Calculated properties

Task: estimate the MACE-MPA-0 (machine-learned potential) result for AlAuNiTi (space group F-43m, #216).
Answer: elastic stiffness constant C11 136.1 GPa, elastic stiffness constant C12 149.2 GPa and elastic stiffness constant C44 51.73 GPa

Q: What does GGA-PBEsol give for ZrZnSn (space group P63/mmc)?
A: The wavenumber of the lowest-lying optical phonon at the Brillouin zone centre (negative if imaginary) is 47.85 cm-1.

Task: estimate the r²SCAN result for ordered Cs₀.₅K₀.₅HBr₂ (space group I422, #97).
Answer: average electron effective mass 0.38 m_0

Q: What does HISS give for CuMn₃ (space group Pm-3m, #221) (on the lattice of Mn3Pt)?
A: The net magnetic moment μ is 2.99 μB/atom.

Q: What does GAM give for CsNO2 (space group Imm2)?
A: The cell volume per atom is 25.9 Å³ per atom.

Q: What does r2SCAN+D3(BJ) give for ordered In₀.₅Ga₀.₅BiS (space group Cm, #8)?
A: The orientationally averaged effective hole mass (harmonic average) is 0.224 m_0.

Task: estimate the HSE result for RbCaAt3 (space group P63/mmc) (on the lattice of CsCaAt3).
Answer: theoretical smallest direct gap 3.306 eV

Task: estimate the HSE result for Ag₅Y (space group P4/mmm, #123).
Answer: bulk modulus B 77 GPa

Q: What does SCAN give for ordered RbGaSi₀.₅Ge₀.₅ (space group P-6m2, #187) (+2% biaxial strain in the (0001) plane) (remark: doubtful: the gap is so narrow that the bands may be crossed or inverted)?
A: The theoretical smallest direct gap is 0.043 eV.

Task: estimate the HSE result for In₂N₄SnZn (space group I-4, #82).
Answer: theoretical electronic band gap 0.80 eV

Q: What does MS-PBEl give for Li2CdGeS2Se2 (space group C2)?
A: The cell volume per atom is 23.4 Å³ per atom.

Task: estimate the SG4 result for As₂Li₂RbSc (space group P-3m1, #164).
Answer: average electron effective mass 0.57 m_0